DFT results

Crystal, Space group, Theory, Result
Rb2SrGeCl6, #14, r2SCAN+rVV10 shifted to the HSE06 gap, "E_onset (direct absorption, α = 1/μm) 4.87 eV; calculated absorption onset relative to the band gap 0.08 eV; E_onset (direct absorption, α = 10/μm) 4.99 eV; optical absorption coefficient for vertical transitions at a wavelength of 589 nm 0.00 per μm; ideal solar cell efficiency η (thickness L = 0.5 μm, direct absorption) 0.0 %"
CaMg2CuAu4, #166, r2SCAN, spectral reflectance R(λ) at 450 nm 59 %; spectral reflectance R(λ) at 550 nm 71 %; spectral reflectance R(λ) at 633 nm 77 %; spectral reflectance R(λ) at 650 nm 77 %
Rb2SnI2Br2, #139, HSE06, calculated lowest direct bandgap 1.44 eV; calculated band-gap energy (incl. SOC) 1.25 eV; calculated lowest direct energy gap with spin–orbit effects 1.25 eV
Sr2BiMgO6, #14, r2SCAN, formation enthalpy -2.17 eV/atom